Simulation summary

Task: estimate the HISS result for interstitial oxygen near the interface of SiO2 with Si0.75Ge0.25(001) pseudomorphically strained to Si (2.4 Å into the amorphous SiO2 from interface 1, bonded to 2 Si at charge 0, bonded to 2 Si at charge -2) (remark: one site in one model; shallow levels aren't counted; the defect moves or rebonds away from this site; its depth differs with its charge).
Answer: q(EF = E_VBM), Si0.75Ge0.25 0.00 e and stable defect charge state at EF = EC of Si0.75Ge0.25 -2 e

Task: estimate the hybrid DFT (HSE06) result for a Ge vacancy near the interface of pseudomorphic Si on Si0.75Ge0.25(001) (7.5 Å into the Si0.75Ge0.25 from interface 1, at a site bonded to 2 Ge + 2 Si) (remark: one site in one model; shallow levels aren't counted; a nearby site is lower; a lower state of another sort isn't counted; includes a wider rearrangement of the stack).
Answer: q(EF = E_VBM), Si0.75Ge0.25 1 e and stable defect charge state at EF = EC of Si0.75Ge0.25 -2 e